Calculated properties

orthorhombic potassium lanthanum ruthenium oxide (KLaRu2O6) [Imm2, No. 44] by TPSS => magnetization M 0.40 μB/atom
rhombohedral EuTlSSe [R3m, No. 160], constrained to the YbTlSSe lattice by revPBE => magnetization M 1.56 μB/atom
zeta-Mn2N [Pbcn] by PBE => magnetization M 1.36 μB/atom
trigonal intermetallic Hf3TaFe8 [P3m1, No. 156] by SCAN => magnetization M 1.24 μB/atom
Ca2HfVO6 [P4/mmm] by HSE06 (remark: doubtful) => magnetization M 0.10 μB/atom
orthorhombic intermetallic PdFe2 [Fmmm, No. 69] by r2SCAN => magnetization M 2.09 μB/atom
monoclinic intermetallic Co2NiCu [Cm, No. 8] by r2SCAN => magnetization M 1.08 μB/atom
hexagonal sodium beryllium nickel fluoride (NaBe3NiF9) [P-6c2, No. 188] by r2SCAN => magnetization M 0.14 μB/atom
tetragonal iron(II) fluoride [P42/mnm, No. 136], constrained to the CoF2 lattice by PBEsol+U => magnetization M 1.33 μB/atom; vs lab value: FeF2 (amorphous): saturation moment per atom 1.3 μB (film, approximate; saturated at high field, below 21 K, magnetization)
orthorhombic lanthanum iron aluminum oxide (La3FeAl2O9) [Cmmm, No. 65] by r²SCAN+rVV10 => magnetization M 0.12 μB/atom
monoclinic iron nickel boride (FeNi3B4) [Pm, No. 6], under +5.4% shear between [010] and [001] by r2SCAN => magnetization M 0.19 μB/atom
tetragonal intermetallic CoPt2Ni [I-4m2, No. 119] by WC => magnetization M 0.80 μB/atom